Simulation summary

crystal, symmetry, case, theory, remark, result
wurtzite AlN with 4.17% Be and 4.17% Ti on the cation sublattice, -, "0 GPa, one Al₄₄Be₂Ti₂N₄₈ quasirandom supercell, lowest of the unconstrained ferroelectric switching paths found, 48 formula units", HSE06 on r2SCAN+rVV10 geometries, -, theoretical bandgap energy (at the transition state) 4.0 eV
amorphous indium-zinc oxide (2:1 In:Zn), -, "O atom (neighbours In at 2.15 Å (which has 6 O), In at 2.17 Å (5 O), In at 2.28 Å (6 O), In at 2.37 Å (5 O); 2.5 Å from the defect) at an O vacancy (charge +2; the missing O was bonded to 3 In; nearest metals In at 2.3 Å, In at 2.7 Å, In at 2.8 Å, Zn at 2.9 Å and Zn at 3.0 Å)", HSE06 on r2SCAN geometries, such values missed their lab check; a learned potential made the glass; includes a lasting rearrangement of the glass, oxygen-17 quadrupolar coupling C_Q 3.44 MHz; electric-field-gradient (EFG) asymmetry η 0.76
adsorbed CH₂CCH splitting into adsorbed CH₂C and CH on tetragonal MoSi₂(110) with Mo/Si termination, -, -, r2SCAN+rVV10//rev-vdW-DF2, the same calculation in rev-vdW-DF2 missed its lab check, energy barrier for the surface reaction from the adsorbed initial state 1.49 eV
α-Al2O3, R-3c, "C on O's site next to Cl on O's site, charge 0, spin 1/2, about C1 symmetry, nucleus: C with 4 Al at 1.90 to 1.97 Å, part of the defect and with the most spin", hybrid DFT (HSE06), -, principal ¹³C hyperfine coupling constant of smallest magnitude -25.5 MHz; ¹³C hyperfine tensor eigenvalue with the second-largest absolute value -25.8 MHz; ¹³C hyperfine principal value Azz (largest in magnitude) 170 MHz; core-polarization contribution to the ¹³C isotropic hyperfine coupling constant -72.8 MHz